Within harmonic transition-state theory on optB88-vdW//rev-vdW-DF2, the dissociation of adsorbed Co(CO)₃(NO) into adsorbed Co(CO)₃ and NO on the Co/Si-terminated CoSi(100) surface bearing 4.3 I atoms per nm² (surface cell area 1.17 nm²) (remark: the same calculation in rev-vdW-DF2 missed its lab check on clean surfaces' barriers; the surface itself rearranges; an adsorbed state may be short-lived; may be too fast, as any rise to the separated fragments isn't counted) is found to have a log10 of the forward rate constant in s⁻¹ at 200 °C of 7.3, a log10 of the forward rate constant in s⁻¹ at 300 °C of 8.4 and a log10 of the forward rate constant in s⁻¹ at 400 °C of 9.2. the reaction Al(CH3CH(CH2)CH3)(dmap)* → Al(CH3CH(CH2)CH3)* + dmap* on Al-terminated NiAl(100) (dmap: 1-dimethylamino-2-propoxide) was studied in harmonic transition-state theory on optB88-vdW//rev-vdW-DF2 (remark: the same calculation in rev-vdW-DF2 missed its lab check on barriers; DFT didn't follow the whole path), where its log10 of the forward rate constant in s⁻¹ at 200 °C equals 5.1, its log10 of the forward rate constant in s⁻¹ at 300 °C equals 6.5, its log10 of the forward rate constant in s⁻¹ at 400 °C equals 7.5 and its common logarithm of the rate constant of the back reaction in s⁻¹ per site, at 300 °C and unit coverages equals 3.7. the reaction MoCp2Cl2* + B* → MoCp2Cl* + BCl* on Mo(110) was studied in harmonic transition-state theory on RPBE//rev-vdW-DF2 (remark: the barrier may be far too high, as the path may not begin at the reactant's lowest pose), where its common logarithm of the rate constant of the forward reaction in s⁻¹ per site, at 200 °C and unit coverages equals -0.3. Within harmonic transition-state theory on RPBE//rev-vdW-DF2, the reaction Ru(dmbd)(CO)3* → Ru(CO)3* + dmbd* on Al-terminated RuAl(100) precovered with 16.1 H per nm² (1.61 nm² cell, dmbd: 2,3-dimethylbutadiene) (remark: DFT didn't follow the whole path; may be too fast, as any rise to the separated fragments isn't counted) is found to have a log10 of the forward rate constant in s⁻¹ at 200 °C of 9.5, a log10 of the forward rate constant in s⁻¹ at 300 °C of 10.0, a log10 of the forward rate constant in s⁻¹ at 400 °C of 10.4 and a log10 of the reactive uptake coefficient at 300 °C, excluding site blocking by the layer of -8.6. the reaction MoHCp2* → MoCp2* + H* on Si-terminated hexagonal MoSi2(10-11) was studied in harmonic transition-state theory on RPBE//rev-vdW-DF2 (remark: the surface itself rearranges), where its log10 of the forward rate constant in s⁻¹ at 200 °C equals 10.2, its log10 of the forward rate constant in s⁻¹ at 300 °C equals 10.7, its log10 of the forward rate constant in s⁻¹ at 400 °C equals 11.1 and its common logarithm of the rate constant of the back reaction in s⁻¹ per site, at 300 °C and unit coverages equals 4.5. Within harmonic transition-state theory on optB88-vdW//rev-vdW-DF2, the elementary step H₂O* + F* → HF* + OH* on Pt(111) (remark: the same calculation in rev-vdW-DF2 missed its lab check on barriers; a lower minimum lies just before the saddle; the saddle is mainly another motion than the bond's breaking) is found to have a common logarithm of the rate constant of the forward reaction in s⁻¹ per site, at 200 °C and unit coverages of 12.6, a common logarithm of the rate constant of the forward reaction in s⁻¹ per site, at 300 °C and unit coverages of 12.4 and a common logarithm of the rate constant of the forward reaction in s⁻¹ per site, at 400 °C and unit coverages of 12.1. Within harmonic transition-state theory on optB88-vdW//rev-vdW-DF2, the elementary step Zn(C₂H₅)(dmap)* → Zn(C₂H₅)* + dmap* over the Ni(111) slab (dmap: 1-dimethylamino-2-propoxide) (remark: the same calculation in rev-vdW-DF2 missed its lab check on barriers) is found to have a log10 of the forward rate constant in s⁻¹ at 200 °C of 10.8, a log10 of the forward rate constant in s⁻¹ at 300 °C of 11.2, a log10 of the forward rate constant in s⁻¹ at 400 °C of 11.5, a common logarithm of the rate constant of the back reaction in s⁻¹ per site, at 300 °C and unit coverages of 7.7 and a log10 γ at 300 °C, γ = reaction probability per gas-surface collision of 0.0. CHCHCHC(a) → CCHCHC(a) + H(a) on the Rh(100) facet was studied in harmonic transition-state theory on rev-vdW-DF2 (remark: this method missed its lab check on barriers), where its log10 of the forward rate constant in s⁻¹ at 200 °C equals 11.2, its log10 of the forward rate constant in s⁻¹ at 300 °C equals 11.6, its log10 of the forward rate constant in s⁻¹ at 400 °C equals 12.0 and its common logarithm of the rate constant of the back reaction in s⁻¹ per site, at 300 °C and unit coverages equals 6.7. Al(CH₃CH(CH₂)CH₃)(ads) + H(ads) → Al(ads) + CH₃CH(CH₃)CH₃(ads) on Ni₂Al₃(10-11) (Al termination) was studied in harmonic transition-state theory on optB88-vdW//rev-vdW-DF2 (remark: the same calculation in rev-vdW-DF2 missed its lab check on barriers), where its common logarithm of the rate constant of the forward reaction in s⁻¹ per site, at 200 °C and unit coverages equals -7.5, its common logarithm of the rate constant of the forward reaction in s⁻¹ per site, at 300 °C and unit coverages equals -3.9, its common logarithm of the rate constant of the forward reaction in s⁻¹ per site, at 400 °C and unit coverages equals -1.4 and its common logarithm of the rate constant of the back reaction in s⁻¹ per site, at 300 °C and unit coverages equals -2.1. the dissociation of adsorbed CH₃OH into adsorbed CH₂OH and H on the Ir(111) surface precovered with 1.9 MeCp ligands per nm² (surface cell area 1.61 nm²) was studied in harmonic transition-state theory on rev-vdW-DF2 (remark: this method missed its lab check on clean surfaces' barriers), where its log10 of the forward rate constant in s⁻¹ at 200 °C equals 4.6, its log10 of the forward rate constant in s⁻¹ at 300 °C equals 5.8, its log10 of the forward rate constant in s⁻¹ at 400 °C equals 6.6 and its common logarithm of the rate constant of the back reaction in s⁻¹ per site, at 300 °C and unit coverages equals 5.9. Within harmonic transition-state theory on RPBE//rev-vdW-DF2, the Al(C₂H₅)I₂* → AlI₂* + C₂H₅* step on Al-terminated D0₂₃ ZrAl₃(110) (remark: the saddle has no imaginary mode on a rigid slab) is found to have a log10 of the forward rate constant in s⁻¹ at 200 °C of 9.3, a log10 of the forward rate constant in s⁻¹ at 300 °C of 9.8, a log10 of the forward rate constant in s⁻¹ at 400 °C of 10.2, a common logarithm of the rate constant of the back reaction in s⁻¹ per site, at 300 °C and unit coverages of 9.1 and a log10 γ at 300 °C, γ = reaction probability per gas-surface collision of 0.0. the reaction Cu(Cp)* → Cu(cyclo[CCHCHCHCH])* + H* on Al/Cu-terminated θ-CuAl2(101) was studied in harmonic transition-state theory on r2SCAN+rVV10//rev-vdW-DF2 (remark: the same calculation in rev-vdW-DF2 missed its lab check on barriers), where its log10 of the forward rate constant in s⁻¹ at 200 °C equals -1.2, its log10 of the forward rate constant in s⁻¹ at 300 °C equals 1.3, its log10 of the forward rate constant in s⁻¹ at 400 °C equals 3.1 and its common logarithm of the rate constant of the back reaction in s⁻¹ per site, at 300 °C and unit coverages equals 5.1. the reaction SiI3OCH(CH2N(CH3)2)(CH3)* → SiI2OCH(CH2N(CH3)2)(CH3)* + I* on Ni/Si-terminated NiSi(010) (axes b < a < c) was studied in harmonic transition-state theory on r2SCAN+rVV10//rev-vdW-DF2 (remark: the same calculation in rev-vdW-DF2 missed its lab check on barriers; the surface itself rearranges; it probably has a faster way to split), where its log10 of the forward rate constant in s⁻¹ at 200 °C equals 9.5, its log10 of the forward rate constant in s⁻¹ at 300 °C equals 10.1, its log10 of the forward rate constant in s⁻¹ at 400 °C equals 10.5 and its common logarithm of the rate constant of the back reaction in s⁻¹ per site, at 300 °C and unit coverages equals -7.1. CH₃F(a) → CH₃(a) + F(a) on the Co(0001) facet was studied in harmonic transition-state theory on r2SCAN+rVV10//rev-vdW-DF2 (remark: the same calculation in rev-vdW-DF2 missed its lab check on barriers; the barrier may be too low, as DFT didn't follow the whole path), where its log10 of the forward rate constant in s⁻¹ at 200 °C equals 4.6, its log10 of the forward rate constant in s⁻¹ at 300 °C equals 6.1, its log10 of the forward rate constant in s⁻¹ at 400 °C equals 7.2, its common logarithm of the rate constant of the back reaction in s⁻¹ per site, at 300 °C and unit coverages equals -7.2 and its log10 γ at 300 °C, γ = reaction probability per gas-surface collision equals -5.6. the reaction Ti(N(CH3)2)2(NH3)Cl2* → Ti(N(CH3)2)2(NH3)Cl* + Cl* on N/Ti-terminated TiN(100) was studied in harmonic transition-state theory on rev-vdW-DF2 (remark: this method missed its lab check on barriers), where its log10 of the forward rate constant in s⁻¹ at 200 °C equals 2.0, its log10 of the forward rate constant in s⁻¹ at 300 °C equals 3.8 and its log10 of the forward rate constant in s⁻¹ at 400 °C equals 5.0. Within harmonic transition-state theory on r2SCAN+rVV10//rev-vdW-DF2, Rh(CH₂CHCH₂)(CO)₂* → Rh(CH₂CHCH)(CO)₂* + H* on the Si-terminated MnP-type RhSi(011) surface (b < a < c setting) with 12.6 Si nm⁻² preadsorbed (surface cell area 1.58 nm²) (remark: the same calculation in rev-vdW-DF2 missed its lab check on clean surfaces' barriers; an adsorbed state may be short-lived; the surface itself rearranges; the search may have missed a lower arrangement of the layer; may be too fast, as any rise to the separated fragments isn't counted) is found to have a log10 of the forward rate constant in s⁻¹ at 200 °C of 2.0, a log10 of the forward rate constant in s⁻¹ at 300 °C of 3.9 and a log10 of the forward rate constant in s⁻¹ at 400 °C of 5.3. SiH₂Cl₂* → SiHCl₂* + H* on Si-terminated IrSi(011) (b < a < c) with 7.6 Si nm⁻² preadsorbed (surface cell area 1.57 nm²) was studied in harmonic transition-state theory on RPBE//rev-vdW-DF2 (remark: the reactant is unbound in this method, so this means little), where its log10 of the forward rate constant in s⁻¹ at 200 °C equals 9.1, its log10 of the forward rate constant in s⁻¹ at 300 °C equals 9.5 and its log10 of the forward rate constant in s⁻¹ at 400 °C equals 9.8. Within harmonic transition-state theory on optB88-vdW//rev-vdW-DF2, the reaction Ru(cyclo[CH2CHCHCHCHCH])* → Ru* + cyclo[CH2CHCHCHCHCH]* on Ru(10-15) (remark: the same calculation in rev-vdW-DF2 missed its lab check on barriers; an adsorbate's ring lies on the surface, and has nearly left its metal; DFT didn't follow the whole path) is found to have a log10 of the forward rate constant in s⁻¹ at 200 °C of 1.3, a log10 of the forward rate constant in s⁻¹ at 300 °C of 3.3 and a log10 of the forward rate constant in s⁻¹ at 400 °C of 4.6. Within harmonic transition-state theory on r2SCAN+rVV10//rev-vdW-DF2, the reaction SiH3N(CH3)2* → SiH2N(CH3)2* + H* on Si-terminated TaSi2(10-12) precovered with 15.7 F per nm² (1.53 nm² cell) (remark: the same calculation in rev-vdW-DF2 missed its lab check on clean surfaces' barriers; the surface itself rearranges; the layer rearranges into a lower form than its reference; it may split as it lands; the layer has a lower arrangement that the search missed; the barrier may be too high, as the path starts above the reactants' lowest state; counts from the reactant's rearranged layer; the top may be too high, as its layer is in a higher form than the reactant's; the search may have missed a lower arrangement of the layer; may include a further rebuilding of the surface; may be too fast, as any rise to the separated fragments isn't counted) is found to have a log10 of the forward rate constant in s⁻¹ at 200 °C of 4.1, a log10 of the forward rate constant in s⁻¹ at 300 °C of 5.6 and a log10 of the forward rate constant in s⁻¹ at 400 °C of 6.6. Within harmonic transition-state theory on optB88-vdW//rev-vdW-DF2, the reaction SiH2I2* → SiHI2* + H* on Si-terminated PtSi(011) (axes b < a < c) precovered with 3.8 CH3 per nm² (surface cell area 1.58 nm²) (remark: the same calculation in rev-vdW-DF2 missed its lab check on clean surfaces' barriers) is found to have a log10 of the forward rate constant in s⁻¹ at 200 °C of 9.7, a log10 of the forward rate constant in s⁻¹ at 300 °C of 10.1, a log10 of the forward rate constant in s⁻¹ at 400 °C of 10.4 and a common logarithm of the rate constant of the back reaction in s⁻¹ per site, at 300 °C and unit coverages of -0.8. the reaction AlCl3* → AlCl2* + Cl* on Al-terminated γ-TiAl(110) precovered with 8.8 Cl per nm² (surface cell area 1.37 nm²) was studied in harmonic transition-state theory on RPBE//rev-vdW-DF2 (remark: the surface itself rearranges; the layer rearranges into a higher form than its reference, and a lower one may exist; an adsorbed state may be short-lived; the layer has a lower arrangement that the search missed; the search may have missed a lower arrangement of the layer; may include a further rebuilding of the surface; the layer is metastable; only an estimate, as no saddle converged; may be too fast, as any rise to the separated fragments isn't counted; the reactant is unbound in this method, so this means little), where its log10 of the forward rate constant in s⁻¹ at 200 °C equals -0.3, its log10 of the forward rate constant in s⁻¹ at 300 °C equals 2.0 and its log10 of the forward rate constant in s⁻¹ at 400 °C equals 3.6. the dissociation of adsorbed CH₃C(C)NCCHN into adsorbed CH₃C(C)NC and HCN on the Al/Co-terminated CoAl(110) surface bearing 2.2 I atoms per nm² (surface cell area 0.91 nm²) was studied in harmonic transition-state theory on RPBE//rev-vdW-DF2 (remark: the barrier may be too high, as the path starts above the reactants' lowest state; the program warned about an electronic state), where its log10 of the forward rate constant in s⁻¹ at 200 °C equals 1.4, its log10 of the forward rate constant in s⁻¹ at 300 °C equals 3.6, its log10 of the forward rate constant in s⁻¹ at 400 °C equals 5.2 and its common logarithm of the rate constant of the back reaction in s⁻¹ per site, at 300 °C and unit coverages equals -4.1. the surface reaction Ti(CH₃)Cl₃* + H* ⟶ TiCl₃* + CH₄* on the Si/Ti-terminated Ti₅Si₃(0001) slab was studied in harmonic transition-state theory on rev-vdW-DF2 (remark: this method missed its lab check on barriers; the program warned about an electronic state; a much lower path may exist), where its common logarithm of the rate constant of the forward reaction in s⁻¹ per site, at 200 °C and unit coverages equals -7.4, its common logarithm of the rate constant of the forward reaction in s⁻¹ per site, at 300 °C and unit coverages equals -3.8, its common logarithm of the rate constant of the forward reaction in s⁻¹ per site, at 400 °C and unit coverages equals -1.3 and its common logarithm of the rate constant of the back reaction in s⁻¹ per site, at 300 °C and unit coverages equals -6.0. the reaction Ti(CH3)2Cp2* → Ti(CH3)2(Cp)* + (Cp)* on Si-terminated C54-TiSi2(111) precovered with 5.5 I per nm² (1.82 nm² cell) was studied in harmonic transition-state theory on r2SCAN+rVV10//rev-vdW-DF2 (remark: the same calculation in rev-vdW-DF2 missed its lab check on clean surfaces' barriers; the surface itself rearranges; DFT didn't follow the whole path; may be too fast, as any rise to the separated fragments isn't counted), where its log10 of the forward rate constant in s⁻¹ at 200 °C equals -1.9, its log10 of the forward rate constant in s⁻¹ at 300 °C equals 0.6 and its log10 of the forward rate constant in s⁻¹ at 400 °C equals 2.3.